We ran BEEF-vdW on rescaled rev-vdW-DF2 geometries on Si in place of one Ti atom 1.3 Å below the Si-terminated C49-TiSi2(021) surface (axes a < c < b, Si relaxes off the site) (remark: the same calculation in rev-vdW-DF2 missed its lab check on pure metals; the real surface would probably be partly covered by its own adatoms) and found that its Si_Ti defect formation energy with chemical potentials from solid Si and solid Ti is 3.00 eV. We ran r²SCAN+rVV10 on rescaled rev-vdW-DF2 geometries on the NiSi(111) slab with one Sb atom substituted at the Ni site 1.7 Å below its Ni/Si-terminated surface (b < a < c setting, Sb relaxes off-site) (remark: the same calculation in rev-vdW-DF2 missed its lab check on pure metals; a host atom moved far off its site; metastable, as the impurity lies over 1 eV lower away from the site) and found that its substitution energy of Sb for Ni (Sb referenced to gas-phase SbH3 minus 3/2 H2, Ni to ferromagnetic bulk Ni) is 1.59 eV. When a single P-for-Mo substitution 4.6 Å deep in the Si-terminated (10-11) slab of hexagonal MoSi2 is calculated with RPBE on rescaled rev-vdW-DF2 geometries (remark: the same calculation in rev-vdW-DF2 missed its lab check on pure metals), the E_subst for P replacing Mo, with μ(P) = E(PH3, gas) − (3/2)E(H2, gas) and μ(Mo) = E(solid Mo) per atom is 4.35 eV. When O substituting for one Al atom at a depth of 4.7 Å in Al(111) (O displaced from the lattice site after relaxation) is calculated with r²SCAN+rVV10 on rescaled rev-vdW-DF2 geometries (remark: the same calculation in rev-vdW-DF2 missed its lab check on pure metals), the substitutional formation energy E_f (μ_O from gaseous H2O minus H2, μ_Al from bulk solid Al) is -0.51 eV.